Calculated properties

Formula; System; Method; Remark; A_iso(¹⁷⁷Hf) [MHz]; ¹⁷⁷Hf dipolar HFC A_dip (A∥ = A_iso + 2A_dip) [MHz]
m-HfO2; Sc-Nb pair (Sc_{Hf}–Nb_{Hf}), charge +1, spin 1/2, about C1 symmetry, nucleus: Hf with 7 O at 2.05 to 2.23 Å, 2.23 Å from the atom with the most spin; PBEsol on HSE06 geometries; the isotropic part lacks core polarization; -11.6; -0.29